Computed values

r2SCAN+rVV10 gives defect-pyrochlore NaTaO3 (stress-free, space group Fd-3m) (remark: not checked against measurements; the defect-pyrochlore cell's phonons weren't tested) an average Na bond length of 2.617 angstrom, an effective coordination number of Na of 6, an average Ta bond length of 1.974 angstrom and an effective coordination number of Ta of 6.

r2SCAN+rVV10 gives 4H-type NaNbO$_3$ (stress-free, space group Cc) (remark: not checked against measurements; functionals give different forms of the 4H hexagonal cell; the 4H hexagonal cell's phonons weren't tested) an average Na bond length of 2.370 angstrom, an effective coordination number of Na of 5.1, an average Nb bond length of 1.944 angstrom and an effective coordination number of Nb of 5.